Computed values

formula  case  method  remark  result
oxygen vacancy with 2 incorporated hydrogen atoms near the interface of amorphous Al2O3 on amorphous SiO2  in the amorphous SiO2, 0.5 Å away from interface 1  DFT-HSE06  one site in one model; the passivant doesn't stay bonded at the defect; includes a wider rearrangement of the stack; an unsure charge correction; this method missed its lab check  transition level above valence band of amorphous Al2O3 (+4/+2) 1.80 eV
Si vacancy near the interface of Al2O3 on the (0001) face of 4H-SiC  depth 3.3 Å in 4H-SiC from interface 1, Si-face (0001) 4H-SiC/Al2O3, 4-fold C-coordinated site  DFT-HSE06  one site in one model; a metastable level; the defect moves or rebonds away from this site; this method missed its lab check  transition level above valence band of amorphous Al2O3 (0/-1) 3.65 eV; transition level below conduction band of amorphous Al2O3 (0/-1) 1.79 eV